Simulation summary

Task: estimate the LDA on r²SCAN+rVV10 geometries result for a short-circuited metal-insulator-metal stack (metal: W(110), insulator: wurtzite AlN(0001)) (8 cation planes thick, bcc W strained to fit the film, abrupt single-domain model, polarized from bottom to top, with one N moved from the film's outermost layer into the electrode at the top interface, one per 42 Å², neutral cell) (remark: not checked against measurements).
Answer: energy change on moving that nitrogen atom into the electrode 2.80 eV

Task: estimate the LDA on r²SCAN+rVV10 geometries result for a wurtzite Al0.67Sc0.33N(0001) film sandwiched between Si-terminated NiSi2(111) electrodes under short-circuit conditions (8 cation planes thick, ordered alloy with zigzag chains of the rarer cation, fluorite-type NiSi2 strained to fit the film, abrupt single-domain model, polarized from bottom to top, with one N moved from the film's outermost layer into the electrode at the top interface, one per 83 Å², neutral cell) (remark: not checked against measurements; includes the electrode's rearranging).
Answer: energy change on moving that nitrogen atom into the electrode 4.13 eV

Q: What does PBEsol on r²SCAN+rVV10 geometries give for a wurtzite AlN(0001) capacitor with shorted IrAl(110) electrodes (8 cation planes thick, CsCl-type IrAl strained to fit the film, abrupt single-domain model, polarized from bottom to top, with one N moved from the film's outermost layer into the electrode at the bottom interface, one per 83 Å², neutral cell) (remark: not checked against measurements; the electrode is strained by up to 5.8%; an electrode reconstructed)?
A: The energy change on moving that nitrogen atom into the electrode is 3.27 eV.

Task: estimate the PBEsol on r²SCAN+rVV10 geometries result for a shorted capacitor of wurtzite AlN (0001) between Mo(110) electrodes (8 cation planes thick, bcc Mo strained to fit the film, abrupt single-domain model, polarized from bottom to top, with one N moved from the film's outermost layer into the electrode at the bottom interface, one per 42 Å², neutral cell) (remark: not checked against measurements; includes the electrode's rearranging).
Answer: energy change on moving that nitrogen atom into the electrode 2.55 eV